We ran MACE-MPA-0 (machine-learned potential) on ZnCa₃O₄ [R3̄m, no. 166] and found that its shear modulus (Hill average) is 44.70 GPa, its Young's modulus (Hill average) is 119.0 GPa, its energy relative to the Imm2 structure is -51.66 meV/atom, its Poisson's ratio (Hill average) is 0.331, its longitudinal speed of sound in a polycrystal is 6.663 km/s and its transverse speed of sound in a polycrystal is 3.353 km/s.